{"compound": "hydrogen interstitial (H_i) in amorphous Sn-Zn oxide with Sn:Zn = 2:1", "method": "HISS", "remark": "a learned potential made the glass; not checked against measurements; some of its traps are shallow in r2SCAN, and may ionise in a larger cell", "site-to-site spread (1σ) in the energy of an OH group next to two trapped electrons, referenced to the hydride, for charge state -1 [eV]": 0.71}